{"formula": "InHf₃P", "sg": "Cmcm", "xc": "DFT (r2SCAN)", "formation energy [eV atom⁻¹]": -0.68}
{"formula": "Pt₂CoMg", "sg": "P4/mmm", "xc": "DFT (r2SCAN)", "formation energy [eV atom⁻¹]": -0.48}
{"formula": "LiNpO2(AsO4)", "sg": "P-1", "xc": "r2SCAN+U", "formation energy [eV atom⁻¹]": -2.31}
{"formula": "Ti3FeB7", "sg": "Cmcm", "xc": "DFT (r2SCAN)", "formation energy [eV atom⁻¹]": -0.84}
{"formula": "UPa₂Rb₂Se₆", "sg": "C2/m", "xc": "r2SCAN+rVV10", "formation energy [eV atom⁻¹]": -1.59}
{"formula": "GaZnAu₂", "sg": "C2/c", "xc": "DFT (r2SCAN)", "formation energy [eV atom⁻¹]": -0.15}
{"formula": "RuNiBaGe₂", "sg": "I-4m2", "xc": "DFT (r2SCAN)", "formation energy [eV atom⁻¹]": -0.52}
{"formula": "defect chalcopyrite zinc aluminum telluride", "xc": "r2SCAN+rVV10", "formation energy [eV atom⁻¹]": -0.55}